Simulation summary

* ordered Ge₀.₂₅Sn₀.₇₅S₁.₂₅Te₀.₇₅ [#156], using the ZrSn₃S₅Te₃ cell parameters: rev-vdW-DF2 D(E) averaged from about 0.4 eV below to about 0.4 eV above EF 0.422 states/eV per atom